Calculated properties

Compound; Space group; Functional; Elastic stiffness constant C44 [GPa]; Polycrystalline Poisson's ratio ν (Hill average); Aggregate compressional wave velocity VP [km s⁻¹]; Transverse sound velocity vt of the polycrystalline aggregate [km s⁻¹]; Debye temperature (elastic) [K]
Pd7Ag6; R-3m; PET-MAD-S 1.6 (machine-learned potential); 14.98; 0.387; 3.936; 1.692; 222.0
CaPb2Te3; P-3m1; PET-MAD-S 1.6 (machine-learned potential); 34.37; 0.268; 3.201; 1.802; 183.8